Simulation summary

compound	symmetry	case	theory	result
UIrSn	P-62m	neutral V(U) center, 27-atom cell	r²SCAN	electronic DOS in a window of about ±0.4 eV centered on the Fermi energy 0.826 states/eV per atom; spin polarization near the Fermi level 51.01 %; net μ_spin per cell 15.85 Bohr magnetons; largest local magnetic moment (spin contribution) 2.093 Bohr magnetons
Pt2Ag3	I4/mmm	(001) surface, 10.3 Å film	PBEsol	calculated bandgap 0.00 eV
MgVI4	-	sheet	HSE06	length of lattice vector a 4.145 Å; unit-cell parameter b 7.162 Å; distance between the outermost atomic planes 3.286 Å
Y3ScO6	R-3	P substituting for O (site 2 of 2), 1 in 24	PBEsol	net μ_spin per cell 1 Bohr magnetons; largest local magnetic moment (spin contribution) 0.476 Bohr magnetons